Al5Ni2Ru3 in P2/m | LDA (VWN) | calculated E_g 0.0 eV
In2Al3As4Sb in Imm2 | AM05 (remark: doubtful: it includes the strain energy of another functional's geometry) | formation energy -0.2 eV atom⁻¹